Crystal & System & Method & Remark & Stable charge state at the VBM of GaN [e] & Stable defect charge state at E_F = E_C of GaN [e] \\
\hline
an N dangling bond (backed by three Ga) near the interface of Si3N4 on the polar faces of GaN & 1.0 Å into the GaN from interface 2, the N face, (000-1), of GaN against Si3N4 & HISS & one site in one model; shallow levels aren't counted; the defect moves or rebonds away from this site & 1 & -1 \\
N vacancy with added F near the interface of SiO2 on the polar faces of GaN & 1.3 Å from the SiO2/Ga-face GaN(0001) interface (interface 1), on the GaN side & r2SCAN meta-GGA & one site in one model; shallow levels aren't counted; its depth differs with its charge & 2 & 0.00 \\
interstitial H atom near the interface of Al2O3 with GaN(0001) & depth 3.7 Å in amorphous Al2O3 from interface 1 (Ga-polar (0001) GaN/a-Al2O3), q = +1: bonded to 1 O, q = -1: bonded to 2 Al & r2SCAN meta-GGA & one site in one model; shallow levels aren't counted; its depth differs with its charge & 1 & -1 \\